Calculated properties

GdLiMg<sub>7</sub>O<sub>16</sub>Sr<sub>7</sub> (space group #6) was studied in DFT-r2SCAN, where its volumetric mass density equals 4.79 g cm⁻³, its energy above the convex hull of competing phases equals 91 meV per atom and its E<sub>coh</sub> per atom equals 5.26 eV atom⁻¹.
Within DFT-r2SCAN, BrF<sub>2</sub>In (space group #20) is found to have a volumetric mass density of 5.23 g cm⁻³, an energy above the convex hull of competing phases of 51 meV per atom and an E<sub>coh</sub> per atom of 3.51 eV atom⁻¹.
Within r2SCAN+rVV10, Ag<sub>2</sub>CdSe<sub>3</sub>SiTe (space group #8) is found to have a volumetric mass density of 5.64 g cm⁻³, an energy above the convex hull of competing phases of 62 meV per atom and an E<sub>coh</sub> per atom of 3.23 eV atom⁻¹.
NdHSe (space group P4/nmm) was studied in r2SCAN+rVV10, where its volumetric mass density equals 6.73 g cm⁻³.